Computed values

Compound, Space group, Theory, Remark, Enthalpy of formation [eV/atom]
Ca4ClF7, Pm, WC, -, -3.9
Ni2Ti2Si, Immm, PET-OMat-S (machine-learned potential), -, -0.6
ZnCuRhHf, I-4m2, DFT-LDA, -, -0.4
Sc2RhPt, P4/mmm, DFT (r2SCAN), -, -1.2
Nb2TiCN2, P3m1, BEEF-vdW, -, -0.9
InGaSb2, R3m, DFT-LDA, doubtful: it includes the strain energy of another functional's geometry, -0.1
PbSn3Mg2As4, Pm, DFT (PBEsol), -, -0.2
Na2YBiO4, P2/m, rev-vdW-DF2, -, -2.2
zirconium monosulfide, Cmcm, r2SCAN+SOC, -, -1.8
Sn3As2P, C2/m, PET-OMat-S (machine-learned potential), doubtful: it includes the strain energy of another functional's geometry, 0.0
Ga2NiPd, P4/mmm, DFT (r2SCAN), -, -0.5
PdCaTe, I4_1md, N12, -, -0.9
La2Ge2S, R-3m, DFT-LDA, -, -1.4
Al2CuV, P4/mmm, DFT-LDA, -, -0.3
TaNbC, P31m, SevenNet-0 (machine-learned potential), -, -0.6
Al5Nb, P6_322, DFT (PBEsol), -, -0.2
Ag2LiPd3Sc6, Immm, DFT (PBEsol), -, -0.5
GeMo3C3Sn, Amm2, BEEF-vdW, -, 0.6
defect stannite zinc thiogallate, -, r2SCAN+D4, -, -1.0
HgNaSbSe4, I-4, DFT (r2SCAN), -, -0.4
Sc2La4O9, P3m1, DFT (r2SCAN), -, -3.6
CdSr4, Pm-3m, DFT-LDA, -, 0.0
Na2RbH3, Immm, DFT-LDA, doubtful: it includes the strain energy of another functional's geometry, -0.3
Al3NiIrRu, P3m1, DFT (r2SCAN), -, -0.8
TlPS3, Immm, DFT-LDA, -, -0.4
Sc2RuMg2, I4/mmm, DFT (r2SCAN), -, -0.4
Ga3As2Sb, P3m1, DFT (PBEsol), -, -0.2
Hg4SSe2Te, C2/m, DFT (PBEsol), -, -0.1
Li4NaNBr2, R-3m, MS-B86bl, -, -0.9
InB4P5, R3m, DFT-LDA, -, -0.2
CuAlCl4, I-4, DFT (r2SCAN), -, -1.4
Ag2CdSnSTe3, Cm, DFT (r2SCAN), -, -0.3